With HSE06 (relaxed in HSE06), we obtain for an O vacancy in amorphous InGaZnO4 of low density (5.24 g/cm³) (168-atom sample no. 8) (remark: a learned potential made the glass; not checked against measurements) a long-range migration enthalpy Em from the ground-state site, q = +2 of 1.72 eV.